compound  case  functional  remark  result
an O vacancy with added F near the interface of HfO2/SiO2 on Si(001)  0.1 Å into the amorphous SiO2 from interface 1, the upper (001) face of Si against SiO2  HISS  one site in one model; a metastable level in HSE06; the same calculation in HSE06 missed its lab check  thermodynamic transition level ε(+1/0) relative to the Si valence band maximum 1.17 eV; thermodynamic transition level ε(0/-1) relative to the Si valence band maximum 1.20 eV
nitrogen vacancy with added OH near the interface of Si3N4 on silicon(001)  in the silicon, 0.1 Å away from interface 1  HSE06  one site in one model; one charge is only metastable; the passivant doesn't stay bonded at the defect; this method missed its lab check  thermodynamic transition level ε(+2/0) relative to the Si valence band maximum -0.16 eV; thermodynamic transition level ε(+1/0) relative to the Si valence band maximum -0.62 eV; thermodynamic transition level ε(0/-1) relative to the Si valence band maximum 2.56 eV; thermodynamic transition level ε(0/-2) relative to the Si valence band maximum 2.03 eV; thermodynamic transition level ε(-1/-2) relative to the Si valence band maximum 1.49 eV
Si vacancy near the SiO2/Si(111) interface  site with 4 bonded Si neighbours, 1.5 Å into Si from interface 2  HSE06  one site in one model; includes a wider rearrangement of the stack; the carrier is trapped on other atoms nearby; this method missed its lab check  thermodynamic transition level ε(0/-1) relative to the Si valence band maximum 1.06 eV; E_c − E(0/-1), Si 0.06 eV; (0/-1) charge transition level above the VBM of amorphous SiO2 4.71 eV; conduction band minimum of amorphous SiO2 minus the (0/-1) charge transition level 2.76 eV
interstitial H atom near the interface of an Al2O3 layer on Si(001)  7.9 Å into the Si from interface 2, lower (001) face of Si against Al2O3, bonded to 2 Si at charge +1 and to 1 Si at charge -1  HISS  one site in one model; its depth differs with its charge; the same calculation in HSE06 missed its lab check  thermodynamic transition level ε(+1/-1) relative to the Si valence band maximum 1.06 eV
a regular Si-Si bond with added Cl near the interface of Si4O5N2 on Si(001)  1.0 Å into the Si from interface 1  r2SCAN  one site in one model; the passivant doesn't stay bonded at the defect; the same calculation in HSE06 missed its lab check  thermodynamic transition level ε(+1/-1) relative to the Si valence band maximum 0.32 eV
interstitial O atom near the interface of a Si2N2O layer on Si(001)  d = 4.4 Å from interface 1 into a-Si2N2O, bonding: 2 Si (q = 0), 3 Si (q = -2)  HISS  one site in one model; a metastable level in HSE06; not converged with the cell's size; the same calculation in HSE06 missed its lab check  thermodynamic transition level ε(-1/-2) relative to the Si valence band maximum 0.60 eV
N_Si close to the HfO2–Si(001) interface  distance from interface 2 8.2 Å, within Si, underside (001) face adjoining HfO2  r2SCAN  one site in one model; the same calculation in HSE06 missed its lab check  thermodynamic transition level ε(+1/0) relative to the Si valence band maximum 0.07 eV; thermodynamic transition level ε(0/-1) relative to the Si valence band maximum 0.69 eV
O vacancy near the interface of Hf0.5Zr0.5O2 on SiO2 on Si(001)  0.9 Å into amorphous SiO2 from interface 2, the first SiO2/Hf0.5Zr0.5O2 interface, site bonded to 1 Si + 1 Zr  TASK  one site in one model; one charge is only metastable; includes a wider rearrangement of the stack; the same calculation in HSE06 missed its lab check  thermodynamic transition level ε(+2/+1) relative to the Si valence band maximum 2.71 eV; thermodynamic transition level ε(+2/0) relative to the Si valence band maximum 1.26 eV
O vacancy near the interface of ZrO2 on SiO2 on Si(001)  in amorphous ZrO2, 2.8 Å away from interface 3, which is the second interface between SiO2 and ZrO2, with 4 bonds to Zr  HSE06  one site in one model; a metastable level; this method missed its lab check  thermodynamic transition level ε(+1/0) relative to the Si valence band maximum 0.38 eV; E_c − E(+1/0), Si 0.75 eV; (+1/0) charge transition level above the VBM of amorphous ZrO2 3.63 eV; conduction band minimum of amorphous ZrO2 minus the (+1/0) charge transition level 1.44 eV; (+1/0) charge transition level above the VBM of amorphous SiO2 4.23 eV; conduction band minimum of amorphous SiO2 minus the (+1/0) charge transition level 3.25 eV